Within r2SCAN meta-GGA, orthorhombic Cs₂CeO₃ (cesium cerium oxide) (Cmc2₁) is found to have a G of 14 GPa and a Young's modulus of 37 GPa.

Within r2SCAN meta-GGA, monoclinic Hg₂BeTe₃ (mercury beryllium telluride) (Cc) is found to have a G of 20 GPa and a Young's modulus of 53 GPa.

tetragonal Tb₅Ni₂Bi intermetallic (I4/mcm) was studied in r2SCAN meta-GGA, where its G equals 21 GPa and its Young's modulus equals 57 GPa.

half-Heusler HfNiSn (F4̄3m) was studied in r2SCAN+rVV10, where its G equals 89 GPa and its Young's modulus equals 220 GPa. When it is measured, the shear modulus is 65.9 GPa (half-Heusler, isotropic polycrystal, printed as c44, RUS) and the Young's modulus is 161.1 GPa (half-Heusler, polycrystal, RUS).